Compound  Symmetry  Case  Theory  Surface energy [J m-2]
Pt3Ta2S8  Pbam, #55  (110)-oriented surface, terminated by Pt over S, S and Ta  r2SCAN  0.19
MgCa2Li4Si2N6  C2/m, #12  (001)-oriented surface, terminated by Li2Si over N  r2SCAN  1.26
Co2HfAl  Fm-3m  (110) surface, ending in Co2HfAl over Co2HfAl  r2SCAN  2.37
Sr7GeN6  Pbcn  (101) surface, ending in Sr over Sr and SrN  r2SCAN  0.95
YbPd2Ge2  I4/mmm  (001) surface, ending in half a plane of Yb over Ge  r2SCAN  1.25
InCa4O5  I4/m, #87  (100)-oriented surface, terminated by half a plane of InO over CaO  r2SCAN  0.62
Ti2CS MAX phase  -  (10-10)-oriented surface, terminated by S (out of Ti2S) over 2 Ti (out of Ti2S) and 2 C  r2SCAN  1.79
K2Te3  Pnma  (100) surface, ending in Te over K2Te  r2SCAN+rVV10  0.39
SrLaCoO4  I4mm  (110) surface, ending in half a plane of O over SrLaCoO2  r2SCAN+U  1.35
B19′ CuZr martensite  -  (011)-oriented surface, terminated by Cu over Zr  r2SCAN  2.08
FeMnTiGe  F-43m, #216  (110)-oriented surface, terminated by FeMnTiGe over FeMnTiGe  r2SCAN  1.59
BaSi2  P6/mmm, #191  (10-10)-oriented surface, terminated by half a plane of Ba over Si  r2SCAN  0.51
Na3POS3  Cmc21  (010) surface, ending in Na2S over NaS2  r2SCAN  0.17
Sn2Cu2Ca  C2/m, #12  (010)-oriented surface, terminated by Sn2Cu2Ca over Sn2Cu2Ca  r2SCAN  0.99
Sc2BC2  I4/mmm, #139  (101)-oriented surface, terminated by Sc over C  r2SCAN  2.41
CaZn3F8  Cm  (010) surface, ending in CaZn3F8 over CaZn3F8  r2SCAN  0.46